We ran HSE06 hybrid DFT on an O vacancy with added NH near the interface of Al2SiO5 on GaN(0001) (0.8 Å into the amorphous Al2SiO5 from interface 1, the Ga face, (0001), of GaN against Al2SiO5) (remark: one site in one model; a lower structure may be missing; not checked against measurements) and found that its ΔE_pass vs. N2 and H2 molecules, Fermi level at the GaN midgap (exothermic < 0) is -0.32 eV and its passivation reaction energy (negative if exothermic) from NH3, releasing H2 (Fermi level at mid-gap of GaN) is 0.79 eV.
When the reaction Co(tmeda)Cl2* → CoCl2* + tmeda* on Co/Si-terminated CoSi(100) precovered with 20.5 Co per nm² (1.56 nm² cell, tmeda: tetramethylethylenediamine) is calculated with harmonic transition-state theory on optB88-vdW//rev-vdW-DF2 (remark: the same calculation in rev-vdW-DF2 missed its lab check on clean surfaces' barriers; an adsorbed state may be short-lived; it may split as it lands; only an estimate, as no saddle converged; may be too fast, as any rise to the separated fragments isn't counted), the log10(k1/s⁻¹), forward step, T = 200 °C is 11.9, the log10(k1/s⁻¹), forward step, T = 300 °C is 12.3 and the log10(k1/s⁻¹), forward step, T = 400 °C is 12.6.
When gaseous WSCl3 (name: trichlorosulfidotungsten) is calculated with binary-encounter-Bethe (BEB) theory on G0W0 levels//ωB97X-D3(BJ) (remark: not checked against measurements), the maximum total electron ionization cross section σ_max is 18.9 Å² and the electron energy E_max at peak ionization cross section is 67 eV.
When Sn at an Ni site in a-Ni50Ta50 (average over sites) is calculated with r2SCAN meta-GGA (remark: not checked against measurements; a learned potential made the glass; only 1 site gave a value; sites were chosen for an easy hop of the host's atom), the Em into a neighbouring V_Ni is 2.94 eV.
We ran DD-r²SCAN on Si on Hf's site in HfSiO4 in I41/amd (net spin 1 μB at charge -1 and 0 μB at charge -2) (remark: such barriers missed their lab check, and real ones can be far lower) and found that its classical thermal barrier for electron capture from the 1D configuration-coordinate model, starting charge state -1 is 0.07 eV and its Marcus barrier height for electron trapping at the defect with charge -1 is 0.04 eV.
We ran r2SCAN meta-GGA on a hydrogen–chlorine defect pair (H(i)–Cl(C)) in 4H-SiC (quasi-cubic C site, spin moment 0 μB in charge state +2 and 1 μB in charge state +1) (remark: depends on the cell's size; such values missed their lab check) and found that its FWHM at 0 K of the luminescence from electron capture by a centre of charge +2 is 0.27 eV and its emission bandwidth at 0 K for hole capture by a center of charge +1 is 0.46 eV.
When silver at the aluminum position (AgAl) in monoclinic Al7 N8 Sc1 in Cm (atomically ordered alloy, substitution at the 2a Wyckoff site, 4 neighbouring N atoms, average site–N distance 1.91 Å) is calculated with r2SCAN meta-GGA, the QTAIM charge of the Ag atom with the defect in the +1 charge state is 0.80 e, the QTAIM charge of the Ag atom with the defect in the 0 charge state is 0.65 e and the QTAIM charge of the Ag atom with the defect in the -2 charge state is 0.31 e.
We ran ωB97M-V with measured sublimation enthalpies on the reaction Mo((CH3)3CN)2(N(CH3)2)2(g) + 8 O3(g) → Mo(s) + 12 CO2(g) + 15 H2(g) + 2 N2(g) (remark: this method missed its lab check) and found that its ΔH_rxn(298 K) is -61.99 eV.